{"compound": "aqueous cleavage of the Sn-O bond of Sn(CH3)2(OH)-OSn(OH)2CH3 (a cluster model of a tin-oxo resist) by water", "system": "3 extra explicit H2O, pure water, hydrolysis reaction", "method": "r2SCAN-D4/SMD//B3LYP-D4", "remark": "this method missed its lab check; no saddle was found, so a constrained structure stands in for it; includes the metal's uptake of water; the metal may hold too few waters; forms with a further bridge, which can be much lower, were left out", "G(TS) − ΣG(isolated reactants) for Sn–O bond cleavage at 25 °C [kJ/mol]": 16.4}
{"compound": "fluorinated α-Al2O3(0001), with 10.2 F per nm²", "system": "ligand transfer F* + Hhfac → hfac* + HF, which hands hfac to a top Al atom (originally bonded to 2 O and 2 F), 1.37 nm² cell", "method": "r2SCAN+rVV10", "remark": "not checked against measurements; the starting site has a lower form", "E(most strongly bound state found) − E(separated reactants) [eV]": -1.53, "ΔE (most strongly bound state found → separated products) [eV]": 0.85}
{"compound": "AlN", "system": "Ti_Al-H_i complex, charge -1, Cs symmetry, local vibrational mode: the 2nd highest of 3", "method": "r²SCAN", "H→D isotope shift of the defect's harmonic vibrational frequency [cm-1]": -436.6, "ratio of harmonic wavenumbers before and after replacing the H atom in the defect with deuterium": 1.390}
{"compound": "amorphous mixed oxide of indium, gallium and zinc in the atomic proportions 2:1:2", "system": "O vacancy holding one H (charge 0; as H on metal; the missing O was bonded to 2 Ga and 1 Zn; nearest metals Ga at 1.7 Å, Zn at 1.9 Å, Ga at 2.3 Å, Zn at 3.0 Å and In at 3.4 Å)", "method": "HSE06", "remark": "not checked against measurements; a learned potential made the glass; it may ionize in a larger cell", "energy relative to the average of the two neighboring charge states (positive if this form is never stable) [eV]": 1.00}
{"compound": "Ti(NMe2)4 adsorbed on W(110), with half a layer of O in threefold hollows (2×1)", "system": "molecular adsorbate, areal density 0.88 nm⁻²", "method": "r2SCAN+rVV10", "remark": "at best metastable, as a reacted form is lower in r2SCAN+rVV10", "shortest Ti-O bond length between adsorbate and surface [Å]": 2.07, "shortest N-W bond length between adsorbate and surface [Å]": 2.35, "largest Δr(Ti–N) upon adsorption [Å]": 0.323, "largest Δr(C–N) upon adsorption [Å]": 0.033, "largest Δr(C–H) upon adsorption [Å]": -0.012}
{"compound": "bare monoclinic-phase HfO2 (-111) substrate", "system": "surface Hf atom (bonded to 6 O, and to C of the adsorbate; 0.9 Å below the adsorbate-free surface's top heavy atom) beside intact adsorbed AlMe2(OiPr), 0.76 nm⁻² coverage", "method": "r2SCAN on r2SCAN+rVV10 geometries", "Hf Bader charge (ground state) [e]": 2.64, "Hf Bader charge (core-hole state, incl. hole charge) [e]": 2.75}
{"compound": "zinc blende AlN co-doped with 16.7% Zn and 16.7% Ge on the cation sites", "system": "stress-free, Al32Zn8Ge8N48 SQS supercell, one configuration", "method": "r2SCAN+rVV10", "remark": "not checked against measurements", "E − Ewz [meV per formula unit]": -0.8}
{"compound": "a-Si2N2O whose surface holds 1.7 NH2, 3.4 OH and 3.4 NH per nm²", "system": "O atom (bonded to N of the surface; accepting an H bond from O) of reacted O3 (split into O2 (on Si) and H2NO (with NH2 from the slab, with no bond to the surface)), 0.85 nm⁻² coverage", "method": "r2SCAN ΔSCF on r2SCAN+rVV10 geometries", "remark": "its lab check passed, but had no case like this; one small patch, and a learned potential made the glass; the surface is metastable, as it has a lower form; other products may be lower; less sure, as electrons probably drifted into a level that the hole pulls down", "O 1s core ionization energy (relative to the vacuum level of the surface with no adsorbate, calibrated using one experimental peak) [eV]": 538.46, "O 1s binding energy shift relative to the substrate peak [eV]": 2.11, "final-state relaxation term in BE(O 1s) − BE(substrate O 1s) [eV]": -0.26}
{"compound": "α-cristobalite SiO2(101) with 4.9 single silanols per nm²", "system": "gain peak (mostly the O-H stretch of hydrogen-bonded OH bonded to Ge) in the infrared difference spectrum (after less before, reacting groups only, field normal to the surface, 20 cm-1 line width) of the step Ge-O-H* + Hf(NMe2)4 → Ge-O-Hf(NMe2)3* + HNMe2 (earlier: GeCl4 binds at O-H and loses Cl as HCl, then H2O replaces the grafted group's Cl with OH, releasing HCl (three times)), 1.6 nm² cell", "method": "r2SCAN+rVV10", "remark": "such values missed their lab check in r2SCAN+rVV10; the product may have lower forms", "harmonic frequency [cm-1]": 3407}
{"compound": "CH3N(CH3)CH2CH(O)N(CH3)CH3* dissociation to CH3N(CH3)CH(O)CHN(CH3)CH3* + H* at the (0001) surface of cobalt", "method": "harmonic transition-state theory on r2SCAN+rVV10//rev-vdW-DF2", "remark": "the same calculation in rev-vdW-DF2 missed its lab check on barriers", "log10 of the forward rate constant in s⁻¹ at 200 °C": -0.6, "log10 of the forward rate constant in s⁻¹ at 300 °C": 1.6, "log10 of the forward rate constant in s⁻¹ at 400 °C": 3.1, "log10 of the backward rate constant in site⁻¹ s⁻¹ at 300 °C and unit coverages": 4.3}
{"compound": "ordered In0.75Al0.25As", "space_group": "P-43m", "system": "point defect I_As, ordered alloy", "method": "DD-RSH-CAM", "shortest I–Al separation, defect charge +2 [Å]": 2.83, "distance of the I atom from the lattice site, charge +2 [Å]": 0.01}
{"compound": "SiH3SiHSiH3* on Ni/Si-terminated NiSi(111) bearing 0.6 pre-adsorbed 1,4-diisopropyl-1,4-diazabutadiene (iPr-dad) molecules per nm²", "system": "1.54 nm² cell, iPr-dad: 1,4-diisopropyl-1,4-diazabutadiene", "method": "rev-vdW-DF2", "net QTAIM charge on the adsorbate [e]": -0.10, "change in surface work function after adsorption [eV]": 0.17, "ω_max of the adsorbate (harmonic) [cm-1]": 2151}